1. cubic Sc2O3 (space group Ia-3), Ta on Sc's site, on the 24d site with 6 O neighbours at a mean 2.12 Å: DFT (r2SCAN) Bader charge of the Ta atom (defect charge +2) 3.01 e, Bader charge of the Ta atom (defect charge +1) 2.66 e, Bader charge of the Ta atom (defect charge 0) 2.23 e, Bader charge of the Ta atom (defect charge -1) 1.82 e, Bader charge of the Ta atom (defect charge -3) 1.27 e
2. zircon (ZrSiO4), Ta_Si: DFT (r2SCAN) Bader charge of the Ta atom (defect charge +1) 2.85 e, Bader charge of the Ta atom (defect charge 0) 2.45 e, Bader charge of the Ta atom (defect charge -2) 1.99 e, Bader charge of the Ta atom (defect charge -3) 1.78 e
3. ordered Hf0.5Zr0.5O2 (space group P21), Ta_Zr, chemically ordered alloy: DFT (r2SCAN) Bader charge of the Ta atom (defect charge -3) 1.62 e